| Formula | Space group | observed | Method | Total magnetic moment per atom [μ_B/atom] |
|---|---|---|---|---|
| V5Ge3 | I4/mcm | - | optB86b-vdW | 0.00 |
| Ni | Fm-3m | saturation moment per atom 0.606 μB (extrapolated to 0 K) | revTPSS | 0.66 |